GGA-PBE predicts that PdPb2 [I4/mcm] (at 2 GPa) has an average DOS within approximately ±0.2 eV of the Fermi level of 0.476 states/eV per atom. LAK predicts that AgCuAl3 [P3m1] has an average DOS within approximately ±0.2 eV of the Fermi level of 0.231 states/eV per atom. revPBE+D3(BJ) predicts that purple plague (AuAl2) [Fm-3m] has an average DOS within approximately ±0.2 eV of the Fermi level of 0.298 states/eV per atom and a ⟨v_F⟩ of 10.88 10⁵ m/s. GGA-PBEsol predicts that CaLaPd4Ge4 [C2/m] (+3% uniaxial strain along [010], other dimensions held) has an average DOS within approximately ±0.2 eV of the Fermi level of 0.533 states/eV per atom, an E_strained − E_unstrained of 7.846 meV/atom and an axial stress under uniaxial loading (tensile positive) of 4.677 GPa. r²SCAN gives PtNiSi2 [Pmn21] (-0.75% uniaxial strain along [010]) an average DOS within approximately ±0.2 eV of the Fermi level of 0.255 states/eV per atom. DFT-LDA gives La2Pt3Pd3 [P-4m2] (-1% biaxial strain in the (100) plane) (remark: doubtful) an average DOS within approximately ±0.2 eV of the Fermi level of 0.457 states/eV per atom. SCAN gives VGeSi [I4mm] an average DOS within approximately ±0.2 eV of the Fermi level of 0.417 states/eV per atom and a ⟨v_F⟩ of 5.023 10⁵ m/s. GGA-PBE predicts that ordered Sn0.5Ge0.25Si0.25 [P3m1] (+3% uniaxial strain along [0001]) has an average DOS within approximately ±0.2 eV of the Fermi level of 0.271 states/eV per atom, a ⟨v_F⟩ of 4.787 10⁵ m/s and an axial stress under uniaxial loading (tensile positive) of 2.268 GPa.